Calculated properties

GW (G₀W₀@PBEsol) run on trigonal InGaBP3 in P3m1, -3% uniaxial strain along [0001], other dimensions held finished: calculated lowest direct bandgap = 0.680 eV
SevenNet-0 (machine-learned potential) run on Hf6PtAl2 in P-62m, -3% biaxial strain in the (11-20) plane finished: lowest zone-centre optic mode frequency (negative when imaginary) = 45.88 cm-1
DFT (r2SCAN) run on tetragonal Cs3AgAuCl2Br3 in I4mm finished: orientationally averaged electronic relative permittivity εr,∞ = 3.068, directionally averaged long-wavelength refractive index = 1.752
DFT-PBEsol run on cubic TaNb6Ag in Pm-3 finished: bulk modulus B0 = 185 GPa
DFT (r2SCAN) run on orthorhombic MnCrB2 in Amm2 finished: lowest zone-centre optic mode frequency (negative when imaginary) = 248.0 cm-1
SevenNet-l3i5 (machine-learned potential) run on rhombohedral lunar caustic (AgNO3) in R-3c finished: formation energy per atom = -0.3 eV per atom; vs experimental value: AgNO3 (Pbca): formation enthalpy -29.4 kcal/mol (291 K)
r2SCAN+D3(BJ) run on Mo3S5Se in P3m1 finished: mh* (harmonic average over directions) = 0.864 m_0
DFT-PBEsol run on rhombohedral CaTiN2 in R-3m finished: lowest zone-centre optic mode frequency (negative when imaginary) = -68.60 cm-1
HSE12s+SOC run on tetragonal SrAuLiSi2 in I-4m2 finished: average volume per atom = 19 Å3/atom
DFT (r2SCAN) run on orthorhombic NbCr3 in Immm, on the lattice of VCr3 (remark: without LO-TO splitting) finished: highest optical phonon frequency at Γ = 395 cm-1
MS1 run on cubic Ti3AuN in Pm-3m, +1% biaxial strain in the (001) plane finished: magnetic moment per atom = 0.2 μB per atom
hybrid DFT (HSE06) run on trigonal ordered Ga0.25Al0.75P in P3m1, on the lattice of GaAl3As4 finished: calculated band gap Eg = 2.3 eV
PBEsol+DMFT run on tetragonal ordered Hf0.5Zr0.25Ti0.25N in P4mm finished: largest long-lived d-shell local moment in the paramagnetic state = 0.147 μ_B, max. d-shell μ_inst = 1.447 μ_B, quasiparticle mass renormalization = 1.110
AM05 run on monoclinic Sr9Te2Se in C2/m finished: DOS near EF (about ±0.4 eV) = 0.967 states/eV per atom
DFT (r2SCAN) run on orthorhombic PbCu2O3 in Cmmm, on the lattice of BaCu2O3 finished: mean nearest-neighbor separation = 2.036 Å, avg. NN distance at the Pb site (8 neighbors) = 2.783 Å
HSE06+D3 run on MgY2Te4 in R-3m finished: average volume per atom = 32 Å3/atom
hybrid DFT (HSE06) run on Y2Pt2In in Immm finished: formation energy per atom = -1.2 eV per atom
DFT (LDA) run on monoclinic MoTeS4 in P2/m, +2% biaxial strain in the (100) plane finished: DOS near EF (about ±0.2 eV) = 0.699 states/eV per atom, spin polarisation of the electronic states near the Fermi level = 2.29 %, maximum local spin moment = 1.039 μ_B
DFT (r2SCAN) run on orthorhombic ordered Mg0.5Cd0.5S0.5Se0.5 in Pmm2, -0.8% biaxial strain in the (010) plane finished: average volume per atom = 25 Å3/atom
DFT (LDA) run on Cr3Co4Ge2 in P-3m1 finished: DOS near EF (about ±0.2 eV) = 1.111 states/eV per atom, spin polarisation of the electronic states near the Fermi level = 13.10 %, maximum local spin moment = 2.007 μ_B
rVV10 run on tetragonal K2Bi2O2SSe in P4mm finished: lowest zone-centre optic mode frequency (negative when imaginary) = -50.14 cm-1
MACE-MPA-0 (machine-learned potential) run on SrPtAgGe2 in F222 finished: maximum zone-centre vibrational frequency of the computational cell = 180.1 cm-1
mBEEF run on RbLi2SbBr6 in R-3 (remark: doubtful) finished: mh* (harmonic average over directions) = 4.152 m_0
HSE12s run on wurtzite aluminium nitride finished: calculated band gap Eg = 5.8 eV; vs experimental value: band gap 6.28 eV (wurtzite, 300 K)